First-principles data

Pt(111) with 5.6×10¹⁴ Cl/cm² on its terrace, etch step *PtCl2 + *Cl → PtCl3(g) (the Pt is an adatom, and takes Cl from the terrace), lateral cell area of 1.07 nm² by r²SCAN+rVV10 (remark: its electronic state is in doubt) => Bader charge of the reacting Pt atom at the transition state 0.51 e, Bader charge of the reacting Cl atom at the transition state -0.37 e
slab model of the orthorhombic Pca21 HfO2 (101) surface (free-standing, 6 cation layers), c as the polar axis, unpassivated by r²SCAN+rVV10 (remark: not checked against measurements; it may have no barrier to the lower form; only metastable; the k-mesh can miss a band edge) => ionisation energy (polarization's positive face) 4.45 eV, ionisation energy (polarization's negative face) 6.53 eV, electron affinity (polarization's positive face) 1.61 eV, electron affinity (polarization's negative face) 3.70 eV, computed band gap (counting any surface states) 2.8 eV
monoclinic HfO2, space group P21/c, with Te substituted on 3.12% of the cation sublattice, fully relaxed, single Hf31TeO64 SQS by DFT (r2SCAN) (remark: not checked against measurements) => energy relative to the polar Pca21 phase -63.1 meV per formula unit
TaCl5⁻ + NH3 channel of dissociative attachment to TaCl5(NH3) in the gas phase by B2GP-PLYP-D3(BJ)//ωB97X-D3(BJ) (remark: not checked against measurements) => thermochemical threshold energy at 0 K -1.23 eV
bare cobalt(0001), reaction Ru(EtCp)2 → Ru(EtCp)* + EtCp* (Ru(EtCp)2 = bis(ethylcyclopentadienyl)ruthenium) at a full inhibitor layer of bis(dimethylamino)dimethylsilane (bound by SiMe2(NMe2)2 → SiC6H17N2* + ½ H2; 0.7 per nm²), lateral cell area: 1.47 nm² by rev-vdW-DF2//r²SCAN+rVV10 (remark: not checked against measurements; from a constrained structure, not a true saddle; the inhibitors move aside, over an unknown barrier) => transition-state energy (relative to the separated reactants) -0.48 eV, shift of the transition-state energy by the inhibitor (inhibited less uninhibited surface, each at its best site) -0.09 eV
AlCl3 adsorbed on Si(100)-(2×1), with one NH2 and one H on each dimer, and every NH2 on the same side of the row, coverage 0.85 per nm², intact by rev-vdW-DF2//r²SCAN+rVV10 (remark: not checked against measurements) => adsorption energy (against half a free Al2Cl6 molecule) -1.34 eV
bixbyite In2O3 in Ia-3, F on O's site next to Si on In's site, charge +2, on the In site with 6 O at 2.13 to 2.23 Å by DFT (r2SCAN) (remark: such values missed their lab check) => initial-state O 1s binding-energy shift from the perfect crystal (one atom 1.7 Å from the defect's centre) 0.90 eV, initial-state O 1s binding-energy shift from the perfect crystal (one atom 1.8 Å from the defect's centre) 0.93 eV, initial-state O 1s binding-energy shift from the perfect crystal (one atom 1.9 Å from the defect's centre) 1.12 eV, initial-state O 1s binding-energy shift from the perfect crystal (one atom 3.1 Å from the defect's centre) 0.98 eV, initial-state O 1s binding-energy shift from the perfect crystal (one atom 3.2 Å from the defect's centre) 0.81 eV, initial-state O 1s binding-energy shift from the perfect crystal (one atom 3.3 Å from the defect's centre) 0.07 eV
wurtzite Al0.741Sc0.130Y0.130N, 180° domain wall, (10-10) wall plane, IDB* zigzag wall, one random alloy configuration, 216-site supercell by r²SCAN+rVV10 => mean bond length of Al (inside a domain) 1.915 Å, mean bond length of Sc (inside a domain) 2.109 Å, mean bond length of Y (inside a domain) 2.230 Å, mean bond length of Al (at the wall) 1.906 Å, mean bond length of Sc (at the wall) 2.147 Å, mean bond length of Y (at the wall) 2.217 Å
Cu2O(100) with 5.6 bridging OH/nm² (model of native copper oxide), reaction [C2H3O2]* + Ru(EtCp)2 → EtCp* + [C2H3O2]Ru(EtCp)* (Ru(EtCp)2 = bis(ethylcyclopentadienyl)ruthenium) at a full inhibitor layer of acetic acid (bound by AcOH + OH* → C2H3O2* + H2O; 5.6 per nm²), lateral cell area: 1.43 nm² by rev-vdW-DF2//r²SCAN+rVV10 (remark: not checked against measurements; a surface atom is drawn up, over an unknown barrier) => reaction energy (from the separated reactants to the adsorbed products) 3.74 eV
the gas-phase dissociative ionization e⁻ + Sn(acac) → Sn⁺ + acac + 2 e⁻, acac: acetylacetonato by PBE0-D3(BJ)//ωB97X-D3(BJ) (remark: not checked against measurements) => thermochemical threshold energy at 0 K 10.70 eV
uncharged aqueous species [ZrF3(OH)(H2O)4], CN 8 dodecahedron, mult. = 1 by B3LYP-D4/C-PCM with no outer waters => shortest bond length from Zr to F 2.017 Å, longest bond length from Zr to F 2.022 Å, bond length from Zr to hydroxide 2.048 Å, shortest bond length from Zr to water 2.422 Å, longest bond length from Zr to water 2.435 Å
one K atom on free-standing pristine monolayer InSe by r²SCAN+rVV10 (remark: not checked against measurements) => barrier to pass through the sheet from where it lands 2.66 eV
aqueous conversion of [VO2F2]⁻ (tetrahedral, singlet) to [VO2F2(H2O)]⁻ (trigonal bipyramidal, singlet), water in the balanced reaction taken as liquid by r²SCAN-D4/SMD//B3LYP-D4 with no outer waters (remark: not checked against measurements) => standard Gibbs energy change at 25 °C 22.6 kJ/mol
tetragonal (P42/nmc) phase of ZrO2 with cation-site Ta on 6.25% of cation sites and anion-site N on 3.12% of anion sites, fully relaxed, single Zr30Ta2O62N2 SQS by DFT (r2SCAN) (remark: the same calculation in r2SCAN+rVV10 missed its lab check) => mean static permittivity (at fixed strain) 52.2, lowest principal static permittivity (at fixed strain) 19.1, middle principal static permittivity (at fixed strain) 65.6, highest principal static permittivity (at fixed strain) 71.8
Si adatom on Si-terminated A15 Mo3Si(111), bulk-truncated surface, most stable termination by RPBE (remark: not checked against measurements; this ideal face wouldn't be stable in equilibrium) => effective formation energy (against the bulk, stoichiometric crystal at 300 °C) -0.61 eV
Hf0.5Zr0.5O2 (polar orthorhombic Pca2₁) doped with B on 6.25% of the cation sublattice and charge-balanced by vacancies on 1.56% of O sites, σ = 0, Hf15Zr15B2O63 SQS (one configuration), homogeneous P reversal through Pbcm, O anions traversing the metal planes by DFT-PBEsol (remark: not checked against measurements) => switching barrier 204.9 meV per formula unit, energy of the reversed state relative to the start, with the dopants left in place 17.2 meV per formula unit, spontaneous polarization (half the charge switched along c) 74.9 μC/cm²
rutile titanium dioxide, iron substituting for titanium, charge +1, spin 3/2, about C2v symmetry, nucleus: O with 1 Fe at 1.85 Å and 2 Ti at 1.98 to 2.07 Å, 1.85 Å from the atom with the most spin, mean of 4 alike by hybrid DFT (HSE06) (remark: this charge is never the stable one; the ground state is unsure) => principal ¹⁷O hyperfine value (smallest in size) 7.09 MHz, principal ¹⁷O hyperfine value (middle in size) -7.74 MHz, principal ¹⁷O hyperfine value (largest in size) -13.8 MHz, core-polarization part of the isotropic ¹⁷O hyperfine coupling 1.26 MHz
non-crystalline Al2O3 with 7.2 surface OH groups per square nanometer, MoOCl4 adsorbed on a full inhibitor layer of acetic acid (bound by AcOH + OH* → C2H3O2* + H2O; 5.4 per nm²), lateral cell area: 1.11 nm² by r²SCAN+rVV10 (remark: not checked against measurements; one patch of a glass that a learned potential made; the reference layer relaxed to a lower form; the slab has a lower form) => molecular adsorption energy (negative if bound) -1.02 eV
methylated amorphous SiO2 (a model of SiOCH), with 2.8 Si-CH3 and 1.4 OH per nm², bis(ethylcyclopentadienyl)ruthenium adsorbed on a full inhibitor layer of tris(dimethylamino)(methyl)silane (bound by SiMe(NMe2)3 + H* → SiC5H15N2* + C2H7N; 0.7 per nm²), 1.45 nm² cell, gas at 10 Pa by transition-state theory on rev-vdW-DF2//r²SCAN+rVV10 (remark: not checked against measurements; one patch of a glass that a learned potential made; the slab may have a lower form; with estimated vibrations) => log10 of the equilibrium fractional coverage by the intact molecule, ignoring reactions (250 °C) -9.1
beta-silicon nitride, antimony substituting for nitrogen, N site, CN = 3 (Si), d_avg = 1.74 Å, M = 0 μB (q = +2), 1 μB (q = +1), metastable at q = +2 by r²SCAN + one-dimensional multiphonon theory with HSE06 coupling (remark: it has rearranged away from the named sites; one charge is never the lowest (negative U); from an extrapolated curve; other routes probably dominate; such values missed their lab check badly, and real capture can be far faster) => direct multiphonon capture cross-section at 300 K (electron capture at charge +2) 2.3e-23 cm²
isolated neutral Cr–Hf diatomic system, most stable electronic state found, E = 0 for the dissociated atoms by scalar-relativistic Hartree-Fock (remark: not checked against measurements; lacks spin-orbit coupling, which matters here) => interaction energy (1 Å apart) 129.4 eV, interaction energy (1.1 Å apart) 80.88 eV, interaction energy (1.2 Å apart) 52.02 eV, interaction energy (1.3 Å apart) 33.86 eV, interaction energy (1.4 Å apart) 22.60 eV, interaction energy (1.5 Å apart) 15.31 eV
amorphous In-Ga-Zn oxide (In:Ga:Zn = 1:1:2), O atom (bonded to 1 In, 1 Ga and 1 Zn at 1.82 to 2.03 Å), defect-free, quenched sample 2 by LAK on r²SCAN geometries (remark: such values missed their lab check; a learned potential made the glass) => quadrupole coupling C_Q of ¹⁷O 4.30 MHz
sellaite (magnesium fluoride), arsenic substituting for magnesium by hybrid DFT (HSE06) (remark: the host's gap may be too narrow) => transition level above valence band (+1/0) 6.15 eV, transition level below conduction band (+1/0) 3.31 eV, transition level above valence band (0/-1) 7.49 eV, transition level below conduction band (0/-1) 1.98 eV, transition level above valence band (-1/-2) 8.20 eV, transition level below conduction band (-1/-2) 1.26 eV
adsorbed layer of I atoms on Ir(111), simulation cell of 1.03 nm² in the surface plane by RPBE//rev-vdW-DF2 => mean formation energy per adsorbate (1.0 per nm², against I2(g)) -1.37 eV, mean formation energy per adsorbate (1.9 per nm², against I2(g)) -1.32 eV, mean formation energy per adsorbate (2.9 per nm², against I2(g)) -1.28 eV, mean formation energy per adsorbate (3.9 per nm², against I2(g)) -1.24 eV, mean formation energy per adsorbate (4.8 per nm², against I2(g)) -1.13 eV, mean formation energy per adsorbate (5.8 per nm², against I2(g)) -1.03 eV